DFT results

## α-quartz SiO2 in P3221, B on Si's site next to Sn on Si's site, charge 0, spin 1/2, about C1 symmetry, nucleus: O with 2 Si at 1.60 to 1.61 Å, 4.34 Å from the atom with the most spin
HSE results
¹⁷O principal hyperfine coupling constant (smallest in magnitude): 2.07 MHz
oxygen-17 hyperfine interaction tensor eigenvalue with the middle absolute value: 2.21 MHz
¹⁷O A-tensor eigenvalue of largest magnitude: -7.18 MHz
core-polarization contribution to the ¹⁷O isotropic hyperfine coupling constant: 2.43 MHz

## m-HfO₂, Co on the Hf site, charge 0, spin 5/2, about C1 symmetry, nucleus: O with 3 Hf at 2.13 to 2.25 Å and 1 Co at 2.14 Å, 2.14 Å from the atom with the most spin
HSE results
remark: a lower, rearranged state exists
¹⁷O principal hyperfine coupling constant (smallest in magnitude): -5.27 MHz
oxygen-17 hyperfine interaction tensor eigenvalue with the middle absolute value: -6.75 MHz
¹⁷O A-tensor eigenvalue of largest magnitude: -13.5 MHz
core-polarization contribution to the ¹⁷O isotropic hyperfine coupling constant: 2.10 MHz